First-principles data

| Formula | Space group | Case | Functional | Result |
|---|---|---|---|---|
| W$_4$S$_5$Se$_3$ | #156 | ε$_{biax}$ = -1% in the (0001) plane | LDA | harmonic mean of the directional hole effective masses 0.811 m0 |
| Pd2TaScSi2 | R3m | - | PBE | conduction-band effective mass 1.01 m0 |